Computed values

r2SCAN+rVV10 run on Sr2SnS4 (Ama2, No. 40) finished: energy of formation = -1.6 eV per atom